First-principles data

r²SCAN+D3(BJ)-ATM predicts that LiBC₄As₄ (space group P4̄3m) (remark: without LO-TO splitting) has a top zone-centre optical mode of 1358 cm^-1.
PET-OMat-S (machine-learned potential) predicts that InK₂RbCl₄ (space group P2/m) has a formation energy of -1.81 eV/atom.